First-principles data

| compound | symmetry | case | method | remark | result | experiment |
|---|---|---|---|---|---|---|
| tetragonal titanium zinc silicide Ti₂ZnSi | P4/mmm, #123 | - | HSE06 | - | mean atomic volume 15 A^3/atom | - |
| cubic silver aluminum germanide AgAlGe | F4̄3m, #216 | - | PBEsol | - | mean atomic volume 19 A^3/atom | - |
| NaLiTa2S4 | P-3m1 | - | DD-RSH-CAM | - | theoretical band gap E_g 1.1 eV | - |
| tetragonal Lu-Y-In-Ga compound LuYInGa | P4mm, #99 | - | MACE-MPA-0 (machine-learned potential) | doubtful: it relaxed to a cell whose proportions differ from the given one's by over 8%; without LO-TO splitting | ω_max(Γ) 132 cm^-1 | - |
| rhombohedral CsBrF₂ | R3̄m, #166 | (0001) biaxial strain, ε = -0.75% | PBEsol | without LO-TO splitting | ω_max(Γ) 448 cm^-1 | - |
| Li6NO5I | F-43m | - | RPA@r2SCAN | - | ΔH_f -1.5 eV/atom | - |
| vacancy-ordered double perovskite Cs₂ZrBr₆ | - | - | LDA | - | ΔH_f -2.0 eV/atom | formation enthalpy -1665 kJ/mol (298 K) |
| CaLi2InS4 | I-42m | - | PET-MAD-S 1.6 (machine-learned potential) | doubtful: the cell is unstable against strain in DFT | single-crystal elastic constant C11 63.16 GPa; single-crystal elastic constant C12 61.60 GPa; single-crystal elastic constant C13 30.77 GPa; single-crystal elastic constant C33 30.66 GPa; single-crystal elastic constant C44 3.80 GPa | - |
| orthorhombic W-V compound W₂V₃ | Fmmm, #69 | - | r2SCAN-L | - | density of states within about 0.2 eV of the Fermi energy 1.075 states/eV per atom | - |
| tetragonal Pd-Pt-Al compound Pd₂PtAl₃ | P4/mmm, #123 | - | optB88-vdW | - | mean atomic volume 15 A^3/atom | - |
| Ca3PtO4 | I4/mmm | - | PBEsol | - | K_0 119 GPa | - |
| rhombohedral magnesium cadmium tin telluride Mg₂CdSn₂Te₅ | R3m, #160 | - | PET-MAD-S 1.6 (machine-learned potential) | - | min. optical phonon freq. at Γ (imag. as negative) -25.01 cm^-1 | - |
| hexagonal Sr₂Zn₂Sb₂O | P6₃/mmc, #194 | - | PET-OMAD-S (machine-learned potential) | - | mean atomic volume 24 A^3/atom | - |
| orthorhombic Ta-Rh-Ir-Al compound TaRhIrAl | Pmmm, #47 | - | r2SCAN | - | transverse wave speed c_T in a polycrystalline solid 2.457 km s⁻¹; Debye temperature Θ_D from the average sound velocity 334.0 K | - |
| monoclinic lanthanum tantalum niobium oxide La₂TaNbO₈ | Cm, #8 | - | GW (G0W0 from PBEsol) | - | theoretical band gap E_g 4.6 eV | - |
| Cs2Ba2AsSb | P4mm | - | PBEsol | without LO-TO splitting | ω_max(Γ) 117 cm^-1 | - |